Calculated properties

ωB97X-D3(BJ) run on an intermediate of the gas-phase ligand exchange Pt(acac)2 + Al(CH3)2Cl → Pt(acac)Cl + Al(acac)(CH3)2, singlet, with both the old and the new bonds; acac: acetylacetonate finished: Al-O distance (bond that the reaction forms) = 1.83 Å, Al-O Mayer bond order (bond that the reaction forms) = 0.74
ωB97X-D3(BJ) run on reactant complex of the gas-phase ligand exchange Al(CH3CH(CH3)O)(CH3)2 + Ga(CH3)3 → Al(CH3)3 + Ga(CH3CH(CH3)O)(CH3)2, singlet finished: Al-O distance (bond that the reaction breaks) = 1.71 Å, Al-O Mayer bond order (bond that the reaction breaks) = 1.14, Ga-C distance (bond that the reaction breaks) = 2.18 Å, Ga-C Mayer bond order (bond that the reaction breaks) = 0.54, Al-C distance (bond that the reaction forms) = 2.12 Å, Al-C Mayer bond order (bond that the reaction forms) = 0.61
ωB97X-D3(BJ) run on exit-channel complex of the gas-phase TaH(CH3O)4 + AlH3 → TaH2(CH3O)3 + AlH2(CH3O) ligand exchange, singlet finished: Al-O distance (bond that the reaction forms) = 1.83 Å, Al-O Mayer bond order (bond that the reaction forms) = 0.68